DFT results

When an O atom (bonded to H and C, and to Zn of the surface; donating an H bond to O) of intact adsorbed MeOH on hydroxylated (0001) surface of wurtzite ZnO with 5.6 bridging OH groups per nm² (at a coverage of 0.92/nm²) is calculated with r2SCAN ΔSCF on r2SCAN+rVV10 geometries (remark: the slab has an unscreened polarization field; a bond of the surface opens), the O 1s final-state shift vs. the substrate line is 1.50 eV.